DFT results

InAs, Co interstitial defect by r2SCAN+rVV10 => nearest-neighbour Co–As distance, charge state +2 2.54 Å, nearest-neighbour Co–As distance, charge state +1 2.43 Å